compound, symmetry, system, functional, remark, ΔEf [eV]
Mo5Ge3C, P63/mcm, "neutral V(C) defect, 36-atom host supercell, chemical potentials taken from the elemental phases", r²SCAN, -, 0.58
Al3InSc2N6, P-3m1, "neutral N(i) defect, 48-atom host supercell, chemical potentials taken from the elemental phases", optPBE-vdW, doubtful: it includes the strain energy of another functional's geometry, 4.34